Simulation summary

Formula; Space group; Case; Theory; Remark; Result
ZnInAlO₄; Cmcm, #63; mobile electrons; r2SCAN with spin–orbit coupling; -; "highest power factor over relaxation time (300 K) 2.2 ×10¹⁰ W/(m K² s); highest power factor over relaxation time (600 K) 6.1 ×10¹⁰ W/(m K² s); highest power factor over relaxation time (900 K) 11 ×10¹⁰ W/(m K² s)"
Ti5O9; P1; -; r2SCAN+U and HSE06; -; highest polar longitudinal frequency 815 cm-1
YCuS₂; Pnma, #62; -; DFT-r2SCAN; -; "highest phonon frequency 374 cm-1; highest longitudinal phonon frequency at gamma 374 cm-1; mean phonon frequency 183 cm-1; Debye temperature of the mean phonon frequency 351 K; widest phonon gap 12 cm-1; zero point energy 34.0 meV/atom"
CsMgH3; R-3m; -; DFT-r2SCAN; -; static permittivity 7.9
YAg₂SbS₄; P2/m, #10; mobile electrons; HSE06 with spin–orbit coupling; -; "Seebeck coefficient at 300 K (doping 1e+18 per cm³) -391 μV/K; Seebeck coefficient at 300 K (doping 1e+19 per cm³) -209 μV/K; Seebeck coefficient at 300 K (doping 1e+20 per cm³) -76 μV/K; Seebeck coefficient at 300 K (doping 1e+21 per cm³) -38 μV/K"
diindium triselenide; Imm2, #44; -; r2SCAN and r2SCAN+rVV10; -; highest polar longitudinal frequency 255 cm-1
rock-salt hafnium monocarbide; -; -; r2SCAN with spin–orbit coupling; The undoped crystal's own electrons and holes change the coefficient by 10 μV/K or more up to 10²¹ per cm³ at 300 K, up to 10²¹ at 600 K and up to 10²¹ at 900 K, and the second set's often at heavier doping and lower temperature too. Those values, of which some even have their sign reversed, hang on the overlap, and on giving electrons and holes the same relaxation time. r2SCAN can close a real gap. HSE06 gives these bands no gap; "undoped conductivity over relaxation time (300 K) 240 ×10¹⁸ per Ω m s; undoped conductivity over relaxation time (600 K) 240 ×10¹⁸ per Ω m s; undoped conductivity over relaxation time (900 K) 250 ×10¹⁸ per Ω m s"
LiCa₄B₃N₆; Im3̄m, #229; -; DFT-r2SCAN; -; "strongest infrared line 1762 cm-1; strongest infrared line's intensity 4864 km/mol; total infrared intensity 10956 km/mol; highest polar longitudinal frequency 1795 cm-1"